Computed values

According to r2SCAN+rVV10, the reaction MoF6 → MoF5* + F* at a full inhibitor layer of aniline (bound by aniline → C6H6N* + ½ H2; 2.0 per nm²) on pristine W(110) (1.48 nm² of surface per supercell) (remark: an unconfirmed saddle) has a Bader charge of the reacting W atom at the transition state of 0.27 e, a Bader charge of the reacting Mo atom at the transition state of 1.98 e and a Bader charge of the reacting F atom at the transition state of -0.75 e.